DFT results

Calculations on BaNb2O6 in C2/m with MACE-MPA-0 (machine-learned potential) yield a bulk modulus of 76 GPa. Calculations on AlCdNaSSe3Zn in P1 with MACE-MPA-0 (machine-learned potential) yield an energy of formation of -0.9 eV per atom. Calculations on Al3Cu4Ir in P3m1 with MS2 yield a density of states within about 0.2 eV of the Fermi level of 0.338 states/eV per atom. With PBEsol+SOC, we obtain for NbPd in P4/nmm a volume of 16 Å³ per atom.